[DFT (PBEsol)] CaY2In9 in P4/mmm, neutral O interstitial, 24-atom cell, from the pure elements: formation enthalpy = -2.56 eV
[r2SCAN+D4] monoclinic Ga4SiO8 in C2/m: E_form = -2.29 eV/atom
[DFT-LDA] IrCu3 in R-3m: D(E) averaged from about 0.2 eV below to about 0.2 eV above EF = 0.562 states/eV per atom
[PET-OMat-S (machine-learned potential)] tetragonal ordered CoGa0.2Al0.8 in P4/mmm: elastic stiffness coefficient c44 = 132.6 GPa, νH = 0.275, longitudinal sound speed in the polycrystalline material = 6.658 km s⁻¹, transverse acoustic velocity vT in polycrystalline form = 3.707 km s⁻¹, elastic-constant Debye temperature TD = 541.9 K
[HSE06 hybrid DFT] tetragonal TaW7 in P4/mmm, substitutional Zr impurity at the Ta site (Zr_Ta), substitution level 1/4: D(E) averaged from about 0.4 eV below to about 0.4 eV above EF = 0.303 states/eV per atom
[HSEsol] tetragonal NiAu4Ag in P4/mmm, (110) surface plane, 8.1 Å slab (remark: doubtful: it includes the strain energy of another functional's geometry): surface energy = 1.34 J/m2
[DFT-LDA] Ni2Sn3, (0001) film, ca. 12 Å thick, outermost tin exchanged for germanium: theoretical E_gap = 0.00 eV
[HISS] hexagonal HfNbCS in P-6m2, (11-20) surface plane, 5.0 Å slab (remark: doubtful: it includes the strain energy of another functional's geometry): surface energy = 2.30 J/m2
[r2SCAN+rVV10] monoclinic Mn2Ta2O7 in C2/m, (110) surface plane, 10.5 Å slab (remark: not the ground state; doubtful: it includes the strain energy of another functional's geometry): surface energy = 0.91 J/m2
[HSE06 hybrid DFT] monoclinic La3SnO3 in C2/m, substitutional In impurity at the Sn site (In_Sn), substitution level 1/4 (remark: doubtful): ΔE_sub = 0.46 eV
[SevenNet-0 (machine-learned potential)] trigonal ZrNbCN in P3m1, substitutional Ta impurity at the Zr site (Ta_Zr) (site 3 of 3), substitution level 1/12: ΔE_sub = 0.42 eV
[DFT (PBEsol)] trigonal Ti2MnF9 in P-3m1, substitutional Cl impurity at the F site (Cl_F) (next to 1 Mn and 1 Ti), substitution level 1/27: D(E) averaged from about 0.4 eV below to about 0.4 eV above EF = 0.431 states/eV per atom, spin polarisation of the electronic states near the Fermi level = 72.02 %, total spin moment ms of the cell = 18 Bohr magnetons, maximum spin magnetic moment on a single atom = 4.285 Bohr magnetons
[AM05] monoclinic ordered W0.75Mo0.25 in C2/m, neutral W vacancy (V_W) (site 3 of 3), 32 atoms/cell: D(E) averaged from about 0.4 eV below to about 0.4 eV above EF = 0.526 states/eV per atom
[rev-vdW-DF2] tetragonal Ba2Y2Bi2S in I4/mmm: D(E) averaged from about 0.2 eV below to about 0.2 eV above EF = 1.074 states/eV per atom
[r2SCAN+SOC] hexagonal Nb3MoN4 in P-6m2, neutral Mo vacancy (V_Mo), 32 atoms/cell: D(E) averaged from about 0.4 eV below to about 0.4 eV above EF = 0.289 states/eV per atom
[r2SCAN+D3(BJ)+SOC] Nb2CSi in P63/mmc, (11-20) surface, 8.0 Å film (remark: doubtful: it includes the strain energy of another functional's geometry): surface energy = 2.91 J/m2
[HSE06 hybrid DFT] cubic CoPt3 in Pm-3m, substitutional Ta impurity at the Pt site (Ta_Pt), substitution level 1/24 (remark: doubtful): total spin moment ms of the cell = 24.07 Bohr magnetons
[r2SCAN meta-GGA] Ru2BiO6 in P-31m, neutral Bi interstitial, 27-atom cell, from the pure elements: formation enthalpy = 1.09 eV
[r2SCAN meta-GGA] SiGe in P4122, Sb substituting for Si, 1 in 32: theoretical largest gap near EF = 0.614 eV, theoretical HOMO-LUMO gap = 0.000 eV [experiment: Si0.5Ge0.5 (alloy, amorphous): optical gap = 1.43 eV (film, hydrogenated a-Si,Ge:H, about 50 at.% Ge, magnetron sputtered, Tauc plot)]
[rev-vdW-DF2] cubic ordered Sr0.125Ca0.875 in Fm-3m, substitutional Ba impurity at the Sr site (Ba_Sr), substitution level 1/4 (remark: doubtful: it includes the strain energy of another functional's geometry): ΔE_sub = 0.09 eV
[DFT (PBEsol)] tetragonal Ti4AuZn in P4/mmm: D(E) averaged from about 0.4 eV below to about 0.4 eV above EF = 0.781 states/eV per atom
[DFT (PBEsol)] tetragonal MgY2Cu2 in P4/mbm, (100) surface plane, 3.8 Å slab (remark: doubtful): D(E) averaged from about 0.2 eV below to about 0.2 eV above EF = 0.837 states/eV per atom
[HISS] Y2Ni4AlSi3 in C222: D(E) averaged from about 0.4 eV below to about 0.4 eV above EF = 0.382 states/eV per atom
[DFT (PBEsol)] hexagonal FrScSe2 in P63/mmc: electron effective mass = 0.51 m_0
[r2SCAN meta-GGA] rhombohedral BaCu2In in R-3m: volume = 25.1 Å³ per atom
[r2SCAN meta-GGA] chalcopyrite CuGaTe2 in I-42d, Cl substituting for Te, 1 in 16: ΔE_sub = 0.69 eV
[r2SCAN meta-GGA] tetragonal BeAgVO4 in I-4, neutral Be interstitial (Be_i), 35 atoms/cell: total spin moment ms of the cell = 2 Bohr magnetons, maximum spin magnetic moment on a single atom = 0.763 Bohr magnetons
[PET-OMat-S (machine-learned potential)] cubic NbIrCuAl in F-43m, substitutional Ge impurity at the Al site (Ge_Al), substitution level 1/8: ΔE_sub = 1.27 eV
[r2SCAN meta-GGA] tetragonal Ti6RuFe in I4/mmm: theoretical E_gap = 0.00 eV
[PET-MAD-S 1.6+D3(BJ) (machine-learned potential)] monoclinic B2S2O9 in C2, sheet, 2L: cleaving energy = 0.23 J/m2
[MACE-MPA-0 (machine-learned potential)] tetragonal Pt4CuAg in I-4m2: mixing energy relative to Pt2Ag and Pt2Cu in the Fd-3m structure = 4.629 meV per atom
[HSE06 hybrid DFT] bct tin in I4/mmm, (101) surface plane, 15.4 Å slab: theoretical E_gap = 0.00 eV [experiment: bulk Sn (α (gray tin), Fd-3m): band gap = 0.0 eV (zero-gap)]